Simulation summary

crystal & space group & system & functional & remark & result \\
\hline
ClCr$_{2}$ISe$_{2}$ & Pmm2 & - & HSEsol & - & magnetic moment 1.00 Bohr magnetons per atom \\
NiRuSi$_{2}$Sr & I$\bar{4}$m2 & (100) slab, 4.0 Å film & PBEsol & - & near-Fermi-level density of states (DOS, window half-width ≈ 0.2 eV) 0.753 states/eV per atom \\
BFe$_{6}$Ta$_{2}$ & Fm$\bar{3}$m & - & PBEsol & - & near-Fermi-level density of states (DOS, window half-width ≈ 0.4 eV) 1.190 states/eV per atom; spin polarization near the Fermi level -9.20 %; maximum site-projected spin moment 0.182 Bohr magnetons \\
I$_{3}$Y & R$\bar{3}$ & 2D form, 2 layers & HSE06+D3 & - & mean distance to the closest neighbouring atom 3.026 Å; thickness t measured between outermost atomic centres 10.65 Å; average interlayer distance d 7.147 Å \\
MgLaZnIn2 & I-4m2 & neutral Zn vacancy, 25-atom cell, from the pure elements & PET-OMat-S (machine-learned potential) & - & E$_{form}$ 1.00 eV \\
Ag$_{4}$AlLa$_{5}$ & P4/mmm & substitutional Tl impurity at the Al site (Tl$_{\mathrm{Al}}$), 1 in 4 & PET-OMAD-S (machine-learned potential) & - & substitution energy E$_{sub}$ -0.24 eV \\
InGaPSb & P-4m2 & As substituting for Sb (next to 4 Ga), 1 in 8 & LDA & doubtful: it includes the strain energy of another functional's geometry & substitution energy E$_{sub}$ -0.42 eV \\
NbW$_{8}$ & I4/mmm & - & HSE12 & - & near-Fermi-level density of states (DOS, window half-width ≈ 0.2 eV) 0.289 states/eV per atom \\
MnN$_{3}$Ra & Cmcm & neutral Mn vacancy (V$_{\mathrm{Mn}}$), 30-atom cell, from the pure elements & PBEsol & - & E$_{form}$ 2.90 eV \\
AgSr$_{2}$Zn & P4/mmm & neutral Zn vacancy (V$_{\mathrm{Zn}}$), 32-atom cell, from the pure elements & r2SCAN+SOC & doubtful: it includes the strain energy of another functional's geometry & E$_{form}$ 0.48 eV \\
AlBCu$_{2}$S$_{4}$ & I$\bar{4}$ & (100) slab, 7.6 Å film & MS1 & - & VBM depth below vacuum 5.56 eV \\
MgC2 & P42/mnm & S substituting for Mg, 1 in 16 & r2SCAN & - & theoretical width of the largest electronic gap close to E$_{F}$ 2.042 eV; theoretical HOMO-LUMO gap 2.042 eV \\
Hf$_{2}$N$_{3}$Sc$_{2}$ & P$\bar{1}$ & neutral C at an interstitial site (C$_{\mathrm{i}}$), 28-atom cell & r2SCAN & - & near-Fermi-level density of states (DOS, window half-width ≈ 0.4 eV) 0.276 states/eV per atom \\
Ag4Br3I & I-42m & neutral Br-on-I antisite, 32-atom cell, from the pure elements & BEEF-vdW & - & E$_{form}$ -0.15 eV \\
Bi$_{4}$O$_{11}$Ta$_{2}$ & P$\bar{1}$ & substitutional Ge impurity at the Bi site (Ge$_{\mathrm{Bi}}$) (site 3 of 4), 1 in 8 & ωB97X & - & theoretical HOMO-LUMO gap 6.853 eV; total spin moment per cell 1 Bohr magnetons; maximum site-projected spin moment 0.371 Bohr magnetons \\
AuCuSi$_{2}$Y$_{2}$ & P$\bar{6}$m2 & (11$\bar{2}$0) slab, 6.3 Å film & SOGGA & - & work function Φ 4.20 eV \\
CaNi$_{8}$ & I4/mmm & neutral N at an interstitial site (N$_{\mathrm{i}}$), 27-atom cell & HSE06 & - & total spin moment per cell 16.7 Bohr magnetons; maximum site-projected spin moment 0.936 Bohr magnetons \\
Mo$_{3}$NbSe$_{4}$Te$_{4}$ & P3m1 & substitutional vanadium impurity at the Mo site (next to 6 Se), 1 in 9 & r2SCAN+rVV10 & - & near-Fermi-level density of states (DOS, window half-width ≈ 0.4 eV) 0.416 states/eV per atom \\
As$_{5}$Ga$_{6}$P & P31m & neutral Ga vacancy (V$_{\mathrm{Ga}}$) (site 3 of 3), 36-atom cell & HSE06 & - & theoretical width of the largest electronic gap close to E$_{F}$ 0.818 eV; total spin moment per cell 1 Bohr magnetons; maximum site-projected spin moment 0.120 Bohr magnetons \\
AuNb & Cmme & (100) slab, 3.6 Å film & PBEsol & - & surface energy 2.00 J m-2 \\
AuLiS$_{2}$ & C2/m & (010) slab, 12.4 Å film & PBEsol & - & surface energy 1.03 J m-2 \\
NaLiMn3Te4 & Cm & - & HSE06 & - & maximum site-projected spin moment 4.496 Bohr magnetons \\
MgPt$_{4}$ScSi$_{2}$ & Amm2 & neutral Pt antisite on the Si site (Pt$_{\mathrm{Si}}$) (6-fold site), 24-atom cell, from the pure elements & r2SCAN+D3(BJ)-ATM & - & E$_{form}$ 2.16 eV \\
Pd3CuGa2 & C2/c & - & r2SCAN+SOC & - & near-Fermi-level density of states (DOS, window half-width ≈ 0.4 eV) 0.256 states/eV per atom \\
Al$_{3}$As$_{2}$Ga$_{3}$N$_{4}$ & P3m1 & substitutional Sn impurity at the Al site (Sn$_{\mathrm{Al}}$) (next to 3 N), 1 in 9 & r2SCAN & - & near-Fermi-level density of states (DOS, window half-width ≈ 0.4 eV) 0.082 states/eV per atom \\
CuIrMg$_{4}$ & P4/mmm & neutral Mg antisite on the Cu site (Mg$_{\mathrm{Cu}}$), 24-atom cell & r2SCAN & - & mean outward relaxation of the nearest neighbours around the defect 0.123 Å; greatest distance moved by any host atom 0.123 Å \\
Sc2RuCo & Fm-3m & (110) surface, 11.0 Å film & AM05 & - & work function Φ 3.44 eV \\
CaLaPt$_{4}$ & F$\bar{4}$3m & neutral Ca antisite on the La site (Ca$_{\mathrm{La}}$), 24-atom cell, from the pure elements & r2SCAN & - & E$_{form}$ 0.60 eV \\
Ag$_{2}$AlMn$_{2}$S$_{6}$ & C2/m & (010) slab, 5.1 Å film & LDA & - & magnetic moment 0.62 Bohr magnetons per atom \\
BeHgS$_{3}$Zn & Imm2 & (100) slab, 7.4 Å film & PET-OMAD-S (machine-learned potential) & - & surface energy 0.40 J m-2 \\
As$_{4}$Ga$_{7}$N$_{3}$ & R3 & substitutional S impurity at the N site (S$_{\mathrm{N}}$), 1 in 6 & PBEsol & - & substitution energy E$_{sub}$ -0.02 eV \\
Ag$_{3}$BaIn$_{4}$ & P4/mmm & substitutional Rb impurity at the Ba site (Rb$_{\mathrm{Ba}}$), 1 in 4 & WC & doubtful: it includes the strain energy of another functional's geometry & substitution energy E$_{sub}$ 1.61 eV \\